DFT results

anatase TiO2 [I4_1/amd], missing titanium atom, charge 0, spin 1, about C1 symmetry, nucleus: Ti with 6 O at 1.77 to 2.47 Å, 3.36 Å from the atom with the most spin | r²SCAN on HSE06 geometries (remark: the state is in doubt; in a test radical the isotropic part was over 25% off the all-electron value) | A_iso(⁴⁷Ti): 0.18 MHz | anisotropic HFCC b(⁴⁷Ti) in A∥ = A_iso + 2b: -0.45 MHz